Simulation summary

DFT (r2SCAN) predicts that rhombohedral BAsF6 (space group R-3) has a magnetic moment of 0.00 μB/atom.

r2SCAN+rVV10 gives orthorhombic PtGeSe (space group Pca2_1) a magnetic moment of 0.00 μB/atom.